Bi<sub>2</sub>AgO<sub>3</sub>F (space group P2<sub>1</sub>/m, monoclinic), neutral V<sub>Bi</sub> defect (next to 5 O), 28-atom supercell, elemental reference states | r2SCAN | ΔE<sub>f</sub>: 6.13 eV
ordered Ga<sub>0.5</sub>Al<sub>0.5</sub>P (space group P2/m, monoclinic), neutral P<sub>Ga</sub> defect, 48-atom supercell, elemental reference states | PET-OMat-S (machine-learned potential) | ΔE<sub>f</sub>: 1.63 eV
Al<sub>3</sub>Rh<sub>2</sub>Ir (space group P4/mmm, tetragonal), neutral Ir<sub>Al</sub> defect (next to 8 Rh), 24-atom supercell, elemental reference states | MS-B86bl (remark: doubtful: it includes the strain energy of another functional's geometry) | ΔE<sub>f</sub>: 3.98 eV
Co<sub>2</sub>LaBP (space group I4mm, tetragonal), neutral V<sub>La</sub> defect, 25-atom supercell, elemental reference states | r2SCAN | ΔE<sub>f</sub>: 3.44 eV
Zr<sub>2</sub>BTe (space group P6<sub>3</sub>/mmc, hexagonal), neutral V<sub>B</sub> defect, 32-atom supercell, elemental reference states | PET-OMat-S (machine-learned potential) | ΔE<sub>f</sub>: 2.08 eV
Ta<sub>5</sub>Se<sub>2</sub>, neutral V<sub>Se</sub> defect in a sheet, supercell size: 28 atoms, chemical potential limit: Se-rich | AM05 (remark: doubtful: it includes the strain energy of another functional's geometry) | ΔE<sub>f</sub>: 2.69 eV
In<sub>3</sub>NiPt<sub>2</sub>La<sub>3</sub> (space group P31m, trigonal), neutral Ni<sub>i</sub> defect, 27-atom supercell, elemental reference states | HSE06 (remark: doubtful: it includes the strain energy of another functional's geometry) | ΔE<sub>f</sub>: 1.15 eV
Rh<sub>6</sub>CaGe<sub>3</sub>Sb (space group P-6m2, hexagonal), neutral B<sub>i</sub> defect, 33-atom supercell, elemental reference states | PBEsol | ΔE<sub>f</sub>: 1.10 eV
PtSn<sub>2</sub>S<sub>5</sub>Se, neutral V<sub>S</sub> defect (site 3 of 5) in a sheet, 27-atom supercell, elemental reference states | PBEsol | ΔE<sub>f</sub>: 1.97 eV
GaSrSi (space group I4<sub>1</sub>md, tetragonal), neutral C<sub>i</sub> defect, 30-atom supercell, elemental reference states | r2SCAN | ΔE<sub>f</sub>: 1.70 eV
V2O5 (space group Fdd2), neutral H interstitial, 28-atom cell, O-rich | WC (remark: doubtful: it includes the strain energy of another functional's geometry) | ΔE<sub>f</sub>: -0.19 eV
GaRu<sub>3</sub>Sc<sub>4</sub> (space group R-3m, rhombohedral), neutral V<sub>Ru</sub> defect (8-fold site), 32-atom supercell, elemental reference states | r2SCAN-L (remark: doubtful: it includes the strain energy of another functional's geometry) | ΔE<sub>f</sub>: 1.57 eV
AlRh<sub>3</sub>Ca<sub>2</sub> (space group R-3m, rhombohedral), neutral V<sub>Al</sub> defect, 24-atom supercell, elemental reference states | PET-OMat-S (machine-learned potential) | ΔE<sub>f</sub>: 2.95 eV
Sr2Ir4ZnSn3 (space group P-4m2), neutral Ir-on-Sn antisite (4-fold site), 30-atom cell, from the pure elements | BEEF-vdW (remark: doubtful: it includes the strain energy of another functional's geometry) | ΔE<sub>f</sub>: 1.09 eV
Mg4LaGa3 (space group P4/mmm), neutral Ga vacancy (8-fold site), 32-atom cell, from the pure elements | PBEsol (remark: doubtful) | ΔE<sub>f</sub>: 1.17 eV
Zr6TiBi2 (space group P31m), neutral Zr-on-Bi antisite, 27-atom cell, from the pure elements | PBEsol | ΔE<sub>f</sub>: 2.30 eV
Ag<sub>2</sub>LaSrGe<sub>2</sub> (space group P-3m1, trigonal), neutral H<sub>i</sub> defect, 24-atom supercell, elemental reference states | r2SCAN | ΔE<sub>f</sub>: -0.30 eV
SnAs (space group I4mm, tetragonal), neutral As<sub>Sn</sub> defect, supercell size: 32 atoms, chemical potential limit: Sn-rich | optB86b-vdW (remark: doubtful: it includes the strain energy of another functional's geometry) | ΔE<sub>f</sub>: 0.71 eV
AlLaGe (space group P6<sub>3</sub>/mmc, hexagonal), neutral V<sub>La</sub> defect (site 2 of 2), 48-atom supercell, elemental reference states | PET-OMAD-S (machine-learned potential) | ΔE<sub>f</sub>: 2.60 eV
La2Zn7Ga (space group P-4m2), neutral Zn vacancy (site 2 of 5), 30-atom cell, from the pure elements | HSE06 (remark: doubtful: it includes the strain energy of another functional's geometry) | ΔE<sub>f</sub>: 1.08 eV
Sn<sub>4</sub>GeSi<sub>9</sub> (space group Cm, monoclinic), neutral V<sub>Sn</sub> defect (site 4 of 4), 42-atom supercell, elemental reference states | r2SCAN (remark: doubtful: a label or description may not fit the structure that was computed) | ΔE<sub>f</sub>: 1.90 eV
ZrAgKF<sub>6</sub> (space group P312, trigonal), neutral K<sub>i</sub> defect, 27-atom supercell, elemental reference states | r2SCAN | ΔE<sub>f</sub>: -2.12 eV
MnAg<sub>2</sub>SbSe<sub>4</sub> (space group Pmn2<sub>1</sub>, orthorhombic), neutral V<sub>Ag</sub> defect, 32-atom supercell, elemental reference states | PET-OMat-S (machine-learned potential) | ΔE<sub>f</sub>: 0.51 eV
HfFe4Al (space group F-43m), neutral Hf-on-Al antisite, 24-atom cell, from the pure elements | SCAN+rVV10 (remark: doubtful: it includes the strain energy of another functional's geometry) | ΔE<sub>f</sub>: -0.05 eV
NiAu4Zn3 (space group P4/mmm), neutral Au vacancy (next to 6 Au, 4 Ni and 4 Zn), 32-atom cell, from the pure elements | WC (remark: doubtful: it includes the strain energy of another functional's geometry) | ΔE<sub>f</sub>: 1.82 eV
LaN<sub>2</sub> (space group I4/mmm, tetragonal), neutral V<sub>La</sub> defect, supercell size: 24 atoms, chemical potential limit: La-rich | PET-OMat-S (machine-learned potential) | ΔE<sub>f</sub>: 4.42 eV
GaIn<sub>2</sub>Sb<sub>3</sub> (space group P3m1, trigonal), neutral V<sub>In</sub> defect (site 3 of 4), 36-atom supercell, elemental reference states | PET-OMAD-S (machine-learned potential) | ΔE<sub>f</sub>: 2.08 eV
Pd<sub>4</sub>Zr<sub>3</sub>Sb<sub>4</sub> (space group P1, triclinic), neutral Zr<sub>i</sub> defect, 33-atom supercell, elemental reference states | r2SCAN | ΔE<sub>f</sub>: -1.31 eV
NbW2MoS8 (space group Pmm2), neutral W vacancy (site 1 of 2), 24-atom cell, from the pure elements | MS1 (remark: doubtful: it includes the strain energy of another functional's geometry) | ΔE<sub>f</sub>: 6.38 eV
PtSe (space group P42/m), neutral Pt vacancy (site 2 of 3), 32-atom cell, Pt-rich | WC (remark: doubtful: it includes the strain energy of another functional's geometry) | ΔE<sub>f</sub>: 1.03 eV
YNbO4 (space group P2/c), neutral O interstitial, 24-atom cell, from the pure elements | r2SCAN | ΔE<sub>f</sub>: 1.41 eV
Ti<sub>5</sub>HfC<sub>3</sub>N<sub>3</sub> (space group P4mm, tetragonal), neutral V<sub>C</sub> defect (site 3 of 3), 48-atom supercell, elemental reference states | TM (remark: doubtful: it includes the strain energy of another functional's geometry) | ΔE<sub>f</sub>: 1.15 eV